First-principles data

crystal	symmetry	case	observed	functional	remark	electron affinity (EA) [eV]
NaCaAsO4	Pnma	(010) surface, ending in half a plane of Na over O, from the bulk band edges	-	r2SCAN	-	1.9
(100)-oriented triclinic CaNiP₂O₇ surface	No. 2	terminated by O over O and O, from the bulk band edges	-	r2SCAN+U	-	3.1
(100)-oriented orthorhombic Na₂UO₄ surface	No. 55	terminated by O over O and Na, from the bulk band edges	-	HSE06	-	3.2
Sr2NbN3	C2/c	(10-1) surface, ending in SrNb over N, from the bulk band edges	-	HSE06	-	-0.1
(101)-oriented tetragonal Ca₃Ga₂O₆ surface	No. 139	terminated by GaO over O, from the bulk band edges	-	r2SCAN	-	2.9
(310)-oriented orthorhombic Sr₂LaCu₂GaO₇ surface	No. 46	terminated by Cu over Sr, from the bulk band edges	-	HSE06	-	2.4
(100)-oriented monoclinic NaLaNiWO₆ surface	No. 11	terminated by 2 O over O and LaNiW, from the bulk band edges	-	r2SCAN+U	-	3.0
TiO₂(B)	No. 12	(110) surface plane, terminated by O over O and Ti, from the bulk band edges	TiO2 (phase not stated): electron affinity 4.8 eV (single crystal, (110) face, derived from measured work function minus bulk Fermi level depth, UPS and conductivity)	HSE06	-	4.1
(010)-oriented monoclinic ordered Hg₀.₅Zn₀.₅S surface	No. 8	terminated by HgZnS₂ over HgZnS₂, from the bulk band edges	-	HSE06	-	4.8
(001)-oriented triclinic Ba₂V₂O₇ surface	No. 2	terminated by O over BaO₃, from the bulk band edges	-	HSE06	-	2.1
(001)-oriented Ruddlesden-Popper Sr₃Fe₂O₆ surface	-	terminated by O over Sr, from the bulk band edges	-	HSE06	-	1.6
(110)-oriented tetragonal Zn₄O₃S surface	No. 121	terminated by Zn₂OS over Zn, from the bulk band edges	-	r2SCAN	-	5.3
(001)-oriented tetragonal ordered ZnTe₀.₂Se₀.₈ surface	No. 119	terminated by half a layer of Zn over Se, Zn, Se, Zn, Se, Zn and Se, from the bulk band edges	-	r2SCAN	-	3.8
(100)-oriented orthorhombic Sb₂Se₃ surface	No. 43	terminated by Sb over Se, from the bulk band edges	Sb2Se3 (Pnma): electron affinity 4.15 eV	HSE06	-	4.0
(100)-oriented tetragonal Ge surface	No. 96	terminated by Ge over Ge, Ge and Ge, from the bulk band edges	Ge (diamond, Fd-3m): electron affinity 4 eV (300 K)	HSE06	-	4.0
(11-1)-oriented monoclinic Rb₃BP₂ surface	No. 15	terminated by Rb over P, from the bulk band edges	-	HSE06	-	0.8
(100)-oriented monoclinic Mg₄W₂O₉ surface	No. 15	terminated by Mg₂O over 2 O and W₂O₂, from the bulk band edges	-	HSE06	-	1.6
Y2(SO4)3	R-3c	(10-14) surface, ending in YO2 over O, from the bulk band edges	-	r2SCAN	-	1.1
(10-14)-oriented rhombohedral MnGe(BO₃)₂ surface	No. 148	terminated by O over O and B, from the bulk band edges	-	HSE06	-	2.7
(101)-oriented tetragonal Ag₂CdGeS₄ surface	No. 121	terminated by half a layer of Cd over S, from the bulk band edges	-	r2SCAN	-	4.7
RbVO2(SeO4)·3H2O	P21	(001) surface, ending in O over H, from the bulk band edges	-	HSE06	-	3.8
(010)-oriented triclinic Pr₆RuBr₁₀ surface	No. 2	terminated by Br over Br and Pr, from the bulk band edges	-	r2SCAN+rVV10	4f levels left out	3.6
NiAs-type MgTe	P63/mmc	(10-12) surface, ending in Te over 2 Mg, from the bulk band edges	-	r2SCAN+rVV10	-	3.8
Cu2CdGeSe3S	Cm	(001) surface, ending in half a plane of Cu over 2 Se, from the bulk band edges	-	r2SCAN	-	4.4